1. monoclinic Ba$_{2}$Ti$_{4}$O$_{9}$F$_{2}$ (space group C2/m): r2SCAN meta-GGA CBM effective mass 3.10 m₀